RPBE//rev-vdW-DF2 run on the reaction CH4* → CH3* + H* on Ru(0001) finished: transition-state level on the energy profile, with the gas-phase reactant as zero = 1.08 eV
RPBE//rev-vdW-DF2 run on the reaction CH3OH* → CH3O* + H* on Mo(110) precovered with 10.7 F per nm², 1.12 nm² cell (remark: the layer has a lower arrangement that the search missed; the barrier may be too high, as the path starts above the reactants' lowest state; counts from the reactant's rearranged layer; the top may be too high, as its layer is in a higher form than the reactant's; any barrier to entering the layer is left out) finished: transition-state level on the energy profile, with the gas-phase reactant as zero = 0.91 eV
rev-vdW-DF2 run on reaction Rh(cod)(Cp)* → Rh(cyclo[CCHCHCHCH])(cod)* + H* on Rh(111) precovered with 5.7 NH per nm², 1.57 nm² cell, cod: 1,5-cyclooctadiene (remark: this method missed its lab check on clean surfaces' barriers; any barrier to entering the layer is left out) finished: transition-state level on the energy profile, with the gas-phase reactant as zero = -0.17 eV